Q: What does r²SCAN give for BiO₆Ra₂Y (Fm-3m)?
A: The density is 8.58 g/cc and the cohesive energy is 5.25 eV per atom.

Task: estimate the r²SCAN result for Ag₂CuSe₄Ta (P-42m).
Answer: density 5.87 g/cc, decomposition energy (negative if stable) -8 meV/atom and cohesive energy 4.00 eV per atom

Task: estimate the r²SCAN result for LiNiGe (P4/nmm).
Answer: density 5.06 g/cc, decomposition energy (negative if stable) 32 meV/atom, cohesive energy 3.71 eV per atom and DOS at the Fermi level 0.39 per eV per atom

Q: What does r²SCAN give for PtZnSn (F-43m)?
A: The density is 10.75 g/cc, the decomposition energy (negative if stable) is 8 meV/atom, the cohesive energy is 3.96 eV per atom and the DOS at the Fermi level is 0.36 per eV per atom.

Task: estimate the r²SCAN result for C₃TaTi₂ (P6₃/mmc).
Answer: density 8.28 g/cc, decomposition energy (negative if stable) 82 meV/atom, cohesive energy 7.56 eV per atom and DOS at the Fermi level 0.38 per eV per atom

Task: estimate the r²SCAN+rVV10 result for GaO₄Sb (I4₁md).
Answer: density 6.62 g/cc, decomposition energy (negative if stable) -106 meV/atom and cohesive energy 4.74 eV per atom
As measured, GaO4Sb (tetragonal, P42/mnm) has a density of 6.57 g/cm³ (powder, from lattice parameters, X-ray density).

Task: estimate the r²SCAN result for MoO₁₃V₄ (P1).
Answer: density 3.61 g/cc, decomposition energy (negative if stable) 19 meV/atom and cohesive energy 5.77 eV per atom

Q: What does r²SCAN give for CdO₃Se (Pnma)?
A: The density is 5.83 g/cc, the decomposition energy (negative if stable) is -57 meV/atom and the cohesive energy is 3.54 eV per atom.

Q: What does r²SCAN give for LiSnY (P6₃mc)?
A: The density is 5.10 g/cc, the decomposition energy (negative if stable) is -83 meV/atom, the cohesive energy is 3.74 eV per atom and the DOS at the Fermi level is 0.17 per eV per atom.

Q: What does r²SCAN give for GeP₃Pt₄Sr₄ (P2₁)?
A: The density is 8.01 g/cc, the decomposition energy (negative if stable) is 7 meV/atom, the cohesive energy is 4.85 eV per atom and the DOS at the Fermi level is 0.47 per eV per atom.

Q: What does r²SCAN give for O₆Si₂SrZn (C2/c)?
A: The density is 4.35 g/cc, the decomposition energy (negative if stable) is 26 meV/atom and the cohesive energy is 5.83 eV per atom.

Task: estimate the r²SCAN+rVV10 result for RbTlCl (Pmma).
Answer: density 5.79 g/cc, cohesive energy 2.92 eV per atom and DOS at the Fermi level 0.184 per eV per atom

Q: What does r²SCAN give for AsLaNNi (P4/nmm)?
A: The density is 6.46 g/cc, the decomposition energy (negative if stable) is 207 meV/atom, the cohesive energy is 4.88 eV per atom and the DOS at the Fermi level is 0.46 per eV per atom.

Task: estimate the r²SCAN+rVV10 result for I₂Zr (P6₃/mmc).
Answer: density 6.19 g/cc, decomposition energy (negative if stable) 22 meV/atom and cohesive energy 3.99 eV per atom

Task: estimate the r²SCAN+rVV10 result for KScSe₃Zn (Cmcm).
Answer: density 4.31 g/cc, decomposition energy (negative if stable) 9 meV/atom and cohesive energy 4.01 eV per atom

Task: estimate the r²SCAN result for Nb₆O₂₆Si₄Sr₃ (Cm).
Answer: density 4.17 g/cc, decomposition energy (negative if stable) 52 meV/atom and cohesive energy 6.55 eV per atom

Q: What does r²SCAN+rVV10 give for InSe₂Tl (R3m)?
A: The density is 7.43 g/cc and the cohesive energy is 3.25 eV per atom.
Measurements on InSe2Tl (tetragonal, I4/mcm) find a density of 7.18 g/cm³ (single crystal, 293 K).

Q: What does r²SCAN+rVV10 give for BaGe₃O₉Sn (P-6c2)?
A: The density is 4.84 g/cc, the decomposition energy (negative if stable) is 24 meV/atom and the cohesive energy is 5.24 eV per atom.

Task: estimate the r²SCAN result for ordered ThSb₀.₅P₀.₅ (R-3m).
Answer: density 8.93 g/cc, decomposition energy (negative if stable) -10 meV/atom, cohesive energy 5.88 eV per atom and DOS at the Fermi level 0.36 per eV per atom

Task: estimate the r²SCAN result for CsAcGeSe4 (P21).
Answer: density 5.15 g/cc, decomposition energy (negative if stable) -53 meV/atom and cohesive energy 4.05 eV per atom

Task: estimate the r²SCAN+rVV10 result for La₃Th (Pm-3m).
Answer: density 7.93 g/cc, decomposition energy (negative if stable) 56 meV/atom, cohesive energy 4.71 eV per atom and DOS at the Fermi level 1.81 per eV per atom

Q: What does r²SCAN give for PtSr (Cmcm)?
A: The density is 8.88 g/cc, the decomposition energy (negative if stable) is 34 meV/atom, the cohesive energy is 4.61 eV per atom and the DOS at the Fermi level is 0.14 per eV per atom.

Task: estimate the r²SCAN+rVV10 result for BrIZn (P3m1).
Answer: density 4.78 g/cc, decomposition energy (negative if stable) 210 meV/atom and cohesive energy 2.17 eV per atom

Q: What does r²SCAN give for Al₃N₂O₃Sc (P6₃/mmc)?
A: The density is 3.59 g/cc, the decomposition energy (negative if stable) is 48 meV/atom and the cohesive energy is 6.32 eV per atom.